Calculated properties

RPBE on r²SCAN geometries gives interstitial Ga in amorphous Ru37Ta37N26 (atom relaxed after insertion at the largest voids, unweighted mean over sites) (remark: the same calculation in r2SCAN missed its lab check; a learned potential made the glass; other atoms move most in some hops; single hops understate the barrier to diffusion) a migration barrier of the lowest-energy single hop, relative to its starting site of 1.20 eV and a dissolution energy at the saddle point of the lowest-barrier hop, relative to bulk Ga of 1.96 eV. rev-vdW-DF2 predicts that the surface reaction H2O(ads) + Cl(ads) → HCl(ads) + OH(ads) on Mo(110) bearing 8.9 preadsorbed Cl per nm² (cell cross-section 1.12 nm^2) (remark: this method missed its lab check on clean surfaces' barriers; the layer rearranges into a higher form than its reference, and a lower one may exist; it binds differently on the clean surface; the clean surface's value is doubtful) has a ΔE_a,app (covered − clean), with gas-phase reference states of 1.29 eV. DFT (PBEsol) gives a single Al adatom on Cu(110) (remark: the same calculation in r2SCAN+rVV10 missed its lab check on barriers) a hopping diffusion barrier E_hop along the lowest-barrier direction of 0.232 eV, a hopping diffusion barrier along the second easiest direction of 1.142 eV and an activation energy for adatom exchange with a surface atom of 0.233 eV. r²SCAN+rVV10 predicts that a surface Si atom (bonded to 3 Co and 3 Si, and to N of the adsorbate; 0.1 Å below the adsorbate-free surface's top heavy atom) beside intact adsorbed benzotriazole on bare CoSi2(111), ending in a Si-Co-Si trilayer (coverage 0.91 per nm²) has a smallest bond length d(Si–Co) of 2.20 Å, a longest Si–Co bond of 2.38 Å, a min. Si-Si bond distance of 2.48 Å, a Si-Si bond length (max) of 2.59 Å and a substrate–adsorbate bond distance d(Si–N) of 1.86 Å. r²SCAN+rVV10 gives one triplet O2 molecule in amorphous TiSi2O6 (remark: not checked against measurements; a learned potential made the glass; the search can miss sites where the gas takes an electron or reacts) a gas permeation barrier, taken as the maximum insertion energy along the easiest path through the glass with respect to the free gas (median of 5 supercells) of 0.68 eV, a permeation barrier including zero-point energy, from the gas phase to the top of the easiest path through the glass (median over 5 cells) of 0.73 eV, an activation energy for diffusion, from the most stable site to the top of the easiest path through the glass (median of 5 cells) of 1.00 eV and a ZPVE-corrected diffusion energy barrier (top of the easiest percolation path through the glass, lowest-energy site taken as zero, median over 5 cells) of 1.01 eV. HSE06 on r²SCAN geometries predicts that an O atom (bonded to 1 Ga and 2 Zn; 3.90 Å from the defect) at interstitial H (charge -1; as a hydroxyl; nearest metals Ga at 2.3 Å, Zn at 2.4 Å, Ga at 2.6 Å, Ga at 2.7 Å and Zn at 2.8 Å) in amorphous Ga-Zn oxide (Ga:Zn = 1:2) (remark: such values missed their lab check; a learned potential made the glass; it may ionize in a larger cell; metals trap two of the electrons, and in HSE06 such forms are almost never as stable as charge +1; the sign means little, as η is near 1) has an oxygen-17 quadrupolar coupling C_Q of 4.99 MHz. HSE06-D3(BJ)//r²SCAN+rVV10 with a CCSD(T) cluster correction gives the etch step (*Ge)(*Si)(*SiCl)SiCl + Cl(g) → (*Ge)(*SiCl)SiCl2 + *Si• (Cl• breaking the Si-Si back bond; Ge in place of one of the site's Si neighbours) on mono-Cl-terminated Si(100)-(2×1) (one Cl bonded to each dimer atom) (1.18 nm^2 surface supercell) (remark: not checked against measurements; without the halogen atom's spin-orbit coupling) an E_ads of the reactant prior to reaction (more negative = stronger binding) of -0.07 eV and a reaction energy referenced to the separated reactants of -1.18 eV. DD-r²SCAN predicts that N on the O site next to B at the Si position in sinoite (Si2N2O) (most favourable atomic arrangement for each defect charge) (remark: not checked against measurements) has an acceptor ionization energy (0/−) of 2.74 eV, a shift per unit pressure of the (0/-1) defect level measured from the valence band edge, E_T − E_V of 11 meV/GPa and a ∂(E_CBM − ε(0/-1))/∂P of 52 meV/GPa. r²SCAN+rVV10 predicts that the etch step NF3(g) → F (on 1 In) + NF2 (on 1 As) (NF3 breaking its N-F bond) on bare (110) surface of In0.5Ga0.5As (supercell cross-section 1.46 nm²) (remark: the alloy is an ordered stand-in; charges from the smooth valence density) has a total Bader charge Q of the gas-derived atoms in the TS structure of -0.16 e and a total Bader charge of the gas-derived atoms in the adsorbed product state of -1.23 e. HSE06 (partly with r²SCAN force constants) + T-matrix and Boltzmann transport gives Ni at the Ga position in hexagonal GaN (charge state -1, 2 unpaired electrons, free-carrier scattering neglected, directionally averaged) (remark: the same calculation in r2SCAN missed its lab check on dopants that give free carriers; the defect's scattering is probably a little low; leaves out scattering by the defect's spin or reorientation; from a small supercell, whose images affect the defect strongly) a critical defect density n_c for a 10% loss of lattice thermal conductivity (LTC) at 300 K of 8.8e+18 cm⁻³ and a critical defect density n_c for a 50% loss of lattice thermal conductivity (LTC) at 300 K of 1.3e+20 cm⁻³. PBEsol ΔSCF on HSE06 geometries predicts that a C atom (bonded to 1 H at 1.11 Å and 3 Si at 1.92 to 1.93 Å; bonded to the added H; 2.3 Å into the 4H-SiC from the interface) at interstitial H (charge +1; 3.3 Å into the 4H-SiC from the interface) in a stack of 4H-SiC(11-20) surface covered with nitrided SiO2 (remark: atoms' shifts narrowly missed their lab check; one small model of the interface) has a ΔBE(C 1s) vs. the interior average of defect-free 4H-SiC of 1.53 eV, an initial-state component of the C 1s binding-energy shift, referenced to the average peak position inside pristine 4H-SiC of 1.39 eV and a C 1s binding energy shift due to final-state effects, relative to the average inside the 4H-SiC with the defect absent of 0.14 eV. TASK predicts that oxygen vacancy with 2 incorporated hydrogen atoms near the interface of amorphous ZrO2 on amorphous SiO2 (in the amorphous ZrO2, 1.2 Å away from interface 1) (remark: one site in one model; shallow levels aren't counted; the passivant doesn't stay bonded at the defect; the defect moves or rebonds away from this site; a nearby site is lower; a lower state of another sort isn't counted) has an equilibrium charge state for E_F = E_VBM of a-ZrO2 of 4 e and a stable charge state at the CBM of amorphous ZrO2 of 0.00 e. HSE06 + one-dimensional multiphonon theory gives a Ga vacancy next to Zn at the Ga position in zinc blende GaAs (F-43m, no. 216) (μ_tot(q = -1) = 1 μB, μ_tot(q = -2) = 0 μB) (remark: the same atoms are lower as another defect; the spin is unsure; the pair isn't bound at some charges; from an extrapolated curve; other routes probably dominate; such values missed their lab check badly, and real capture can be far faster) a hole capture coefficient C_p at 300 K by direct multiphonon capture, initial charge state -2 of 1.6e-08 cm³/s and a thermal activation energy of σ_p near 300 K, hole capture by the defect in charge state -2 of 0.12 eV. r2SCAN meta-GGA predicts that an H atom (neighbours In at 1.81 Å (which has 5 O), In at 1.94 Å (4 O); nearest O at 2.63 and 2.68 Å) at an O vacancy holding one H (charge +1; as H on metal; the missing O was bonded to 2 In and 1 Ga; nearest metals In at 2.0 Å, Ga at 2.0 Å, In at 2.1 Å, Ga at 3.2 Å and Zn at 3.6 Å) in amorphous In-Ga-Zn oxide (In:Ga:Zn = 2:1:2) (remark: such values missed their lab check, which had only other elements; a learned potential made the glass; includes a lasting rearrangement of the glass) has a ²H NMR quadrupolar coupling parameter C_Q of 0.079 MHz and an EFG asymmetry parameter η of 0.01. PBE0-D3(BJ) on r²SCAN+rVV10 geometries gives the reaction Si-O + HCl → Si-Cl + H-O of one molecule with one Si-O bond in amorphous Si44O66 (SiOₓ, x = 1.5) (for one representative 1.63 Å Si–O bond, attacked Si coordinated by 4 O, leaving O by 2 Si, Si–O–Si angle 156°) (remark: the same calculation in r2SCAN+rVV10 missed its lab check on reaction energies; the glass is a bond-switching model) a ΔE_rxn (vs. free molecule + empty glass, negative = favourable) of 0.86 eV. B2GP-PLYP-D3(BJ)//ωB97X-D3(BJ) gives the gas-phase ion-pair formation e⁻ + MgCp(SiH3) → Mg(SiH3)⁺ + Cp⁻ + e⁻ (remark: not checked against measurements) a thermodynamic energy threshold E_thr at 0 K of 8.24 eV. r2SCAN meta-GGA predicts that S at the C position in 4H-SiC (4H, q = +1, Cs symmetry) has an average S–Si bond length (3 bonds of the defect S, 96-site supercell, single k-point) of 2.179 Å and a total spin magnetic moment of 1 Bohr magnetons. HSE06 hybrid DFT predicts that Si on the N site next to Mg at the Si position in β-Si3N4 (charge 0, spin 1/2, on the N site with 3 Si at a mean 1.73 Å, about Cs symmetry, nucleus: N with 3 Si at 1.72 to 1.77 Å, 4.57 Å from the atom with the most spin) has an integrated p spin density inside the atomic PAW sphere of 0.053 electrons. harmonic transition-state theory on r²SCAN+rVV10//rev-vdW-DF2 gives H2O2* → OOH* + H* on Ir(111) at a MeCp precoverage of 1.9 nm⁻² (cell cross-section 1.61 nm^2) (remark: the same calculation in rev-vdW-DF2 missed its lab check on clean surfaces' barriers; any barrier to entering the layer is left out) a base-10 logarithm of the reaction probability per incident gas molecule at 300 °C, if not blocked by the layer of 0.0. r2SCAN meta-GGA predicts that an O atom (bonded to 1 In and 2 Ga; 3.07 Å from the defect) at an O vacancy (charge +2; the missing O was bonded to 2 In and 1 Ga; nearest metals In at 1.9 Å, In at 2.3 Å, Ga at 2.6 Å, Ga at 3.1 Å and In at 3.2 Å) in amorphous In-Ga-O with In:Ga = 1:1 (remark: such values missed their lab check; a learned potential made the glass) has an oxygen-17 quadrupolar coupling C_Q of 5.82 MHz and an EFG asymmetry parameter η of 0.28. r2SCAN meta-GGA predicts that an N DB with two Si back bonds and one Ga back bond near the Si3N4/Al0.25Ga0.75N interfaces on the polar faces (1.5 Å into the amorphous Si3N4 from interface 1, the metal face, (0001), of Al0.25Ga0.75N against Si3N4, total charge 0, reaction: N-H + H′2 → N-H′ + HH′) (remark: one path at one site in one model; not checked against measurements) has an IS energy vs. isolated neutral passivated site + H2(g) of 0.79 eV, a TS energy vs. isolated neutral passivated site + H2(g) of 2.26 eV and a final-state energy E_FS measured from the neutral passivated site and gas-phase H2 at infinite separation of 0.79 eV. RPBE on r²SCAN+rVV10 geometries gives a short-circuited TiN(111)/ZrO2(001)/TiN(111) capacitor with a polar Pca2_1 film and Ti-terminated electrodes (8 cation planes thick, rock-salt TiN strained to fit the film, abrupt single-domain model, polarization counted from cubic fluorite, with 1 O removed for each outermost cation at its top interface, at the bottom electrode) (remark: the same calculation in r2SCAN+rVV10 missed its lab check; a band edge is near the Fermi level in r2SCAN+rVV10, so carriers may spill into the film; electrons in the film probably pin an interface's barrier; includes any change in the interface's bonding) a change in the interfacial barrier E_C − E_F on ferroelectric switching (P away from minus toward the electrode) of 0.50 eV. HSE06-D3(BJ)//r²SCAN+rVV10 predicts that the etch step Br2(g) → Br (on 1 As) + Br (on 1 In) (Br2 breaking its Br-Br bond) on bare (110) surface of InAs (supercell cross-section 1.57 nm²) (remark: not checked against measurements; a barrierless path may exist; the saddle may be that of another motion) has a barrier height ΔE‡ above the adsorbed pre-reaction complex of 0.09 eV, a transition-state energy minus the sum of the isolated reactant energies of -0.74 eV and a reverse barrier of 1.83 eV. r2SCAN meta-GGA gives vacancy-assisted Ag migration in MoP (P-6m2, no. 187) (on the Mo sublattice, in a pair with one Mo vacancy) (remark: a structure wasn't relaxed in its final electronic state) a net Bader charge of the Ag atom in the transition state of 0.24 e, a transition-state silver magnetic moment of 0 Bohr magnetons, a transition-state relaxation volume of 10.7 Å3, a closest Ag-P contact in the saddle-point configuration of 2.54 Å and a closest Ag-Mo contact in the saddle-point configuration of 3.19 Å.